According to optB86b-vdW on r2SCAN geometries, vacancy-assisted palladium migration in iridium dioxide (IrO2) (P4_2/mnm, #136) (Ir-site substitutional–vacancy pair, vacancy also on the Ir site) (remark: the same calculation in r2SCAN missed its lab check; a structure wasn't relaxed in its final electronic state) has an activation energy of diffusion at a fixed vacancy concentration of 4.24 eV.
According to HSE06, a pair made of a nitrogen-for-carbon substitution and a chlorine-for-carbon substitution in 4H-carborundum (P6_3mc, #186) (4H, charge state -1, S = 1/2, hh configuration on the C sublattice, approx. C1 symmetry) has a net spin on all the C atoms of 0.30 electrons, a net spin on all the Cl atoms of 0.02 electrons, a net spin on all the N atoms of 0.00 electrons and a net spin on all the Si atoms of 0.68 electrons.
At the HSE06 on r2SCAN geometries level, a Zn atom (bonded to 4 O; to 5 O without the defect; 2.27 Å from the defect) at an O vacancy (charge +2; the missing O was bonded to 1 In and 3 Zn; nearest metals Zn at 2.2 Å, In at 2.2 Å, Zn at 2.3 Å, Zn at 2.3 Å and In at 2.8 Å) in amorphous oxide with a metal composition of In:Ga:Zn = 5:1:3 (remark: such values missed their lab check; a learned potential made the glass) shows a quadrupole coupling C_Q of ⁶⁷Zn of 12.6 MHz.
According to r2SCAN+rVV10, the reaction I* + H* → HI(g) (recombinative desorption) at the two atoms of one dimer (Ge-I and Sn-H) on Cl-terminated Ge(001)-(2×1) except at the reaction site (2.56 nm² simulation cell) has a zero-point correction to the activation barrier of -0.06 eV and a zero-point correction to the reaction energy (to the separated products) of -0.06 eV.
According to PBEsol ΔSCF on HSE06 geometries, an O atom (bonded to 3 Hf at 2.03 to 2.14 Å; 2.8 Å from the defect's centre; 7.2 Å into the amorphous HfO2 from the interface) at an O vacancy (charge 0; 6.6 Å into the amorphous HfO2 from the interface) in a stack of HfO2-on-silicon system with (001) substrate orientation (remark: atoms' shifts narrowly missed their lab check; one small model of the interface) has a core-level O 1s binding-energy shift (relative to the same atom without the defect) of -0.07 eV, an initial-state part of the O 1s shift (relative to the same atom without the defect) of 0.05 eV and a final-state (screening) part of the O 1s shift (relative to the same atom without the defect) of -0.12 eV.
At the binary-encounter-Bethe (BEB) theory on G0W0 levels//ωB97X-D3(BJ) level, gaseous CFCl2I (name: dichlorofluoroiodomethane) (remark: this method missed its lab check) shows a peak total electron-impact ionization cross section of 14.3 Å².
According to ωB97X-D3(BJ), the transition state for gas-phase ligand exchange between RhCl(CO)2 and GeH4 to give RhH(CO)2 and GeH3Cl (step 1 of 2 on the singlet surface) has a magnitude of the imaginary frequency of 33 cm-1, a Rh-Ge distance (additional bond between the two reactants) of 2.42 Å, a Rh-Ge Mayer bond order (additional bond between the two reactants) of 0.71 and a total Hirshfeld charge on the first reactant's atoms of -0.02 e.
According to rev-vdW-DF2, Cu(hfac)(cod)* → Cu(cyclo[CH2CH2CHCHCH2CHCHCH])(hfac)* + H* on θ-CuAl2(001), Al-terminated, + 1.6 CH3CH(CH2)CH3/nm² (1.83 nm² cell, cod: 1,5-cyclooctadiene, hfac: hexafluoroacetylacetonate) (remark: this method missed its lab check on clean surfaces' barriers; the layer has a lower arrangement that the search missed) has an energy of the transition state relative to the gas-phase reactant of -1.97 eV.